| compound | symmetry | case | theory | remark | result |
|---|---|---|---|---|---|
| HgZn3SeTe3 | No. 25 | +2.25% shear strain between [100] and [010] | HSE06 hybrid DFT | - | lowest optical phonon frequency at Γ (imaginary shown as negative) 30.76 cm⁻¹ |
| Ti5WZn2 | I4/mmm | - | r²SCAN+SOC | - | formation energy per atom -0.10 eV atom⁻¹ |
| In5Sb3Se3 | Pmm2 | - | GGA-PBEsol | - | B_0 24 GPa |
| AgMgInSe3 | No. 8 | - | HISS+SOC | - | computed direct band gap 1.600 eV |
| Ca2MgPAs | No. 36 | +0.8% biaxial strain in the (010) plane | WC | - | strain energy 0.941 meV/atom; direction-averaged in-plane stress σ_ip (positive for tension) 0.771 GPa |
| Ti2Zn2InGa | No. 187 | - | GGA-PBEsol | without LO-TO splitting | highest optical phonon frequency at Γ 256 cm⁻¹ |
| WNi | Pmma | - | r2SCAN meta-GGA | - | formation energy per atom 0.10 eV atom⁻¹ |
| PtNi2Al3 | No. 123 | - | GGA-PBEsol | - | electron-phonon resistivity at 300 K 11.5 micro-ohm cm |